Computed values

Task: estimate the r²SCAN result for a neutral fluorine interstitial defect (F_i) in orthorhombic BaLaNO in Pmc2_1, No. 26 (cell size N_atoms = 32).
Answer: maximum site-projected spin moment 0.131 μ_B

Task: estimate the r²SCAN result for cubic In3Te4 in P-43m, No. 215.
Answer: electronic DOS in a window of about ±0.4 eV centered on the Fermi energy 0.528 states/eV per atom

Q: What does GGA-PBEsol give for A15 Nb3Rh?
A: The electronic DOS in a window of about ±0.4 eV centered on the Fermi energy is 0.911 states/eV per atom, the Hill shear modulus is 92.76 GPa, the modulus of elasticity (Hill average) is 244.0 GPa, the single-crystal elastic constant C11 is 412.4 GPa, the single-crystal elastic constant C12 is 123.9 GPa and the single-crystal elastic constant C44 is 68.49 GPa.

Q: What does r²SCAN give for an iodine atom occupying a sulfur lattice site (I_S) in hexagonal Hf2S in P6_3/mmc, No. 194 (1/8 substitution)?
A: The unit cell dimension a is 3.388 Å, the c lattice constant is 11.93 Å, the average distance from the impurity site to the 6 nearest atoms is 2.811 Å and the change in average atomic volume is 2.594 %.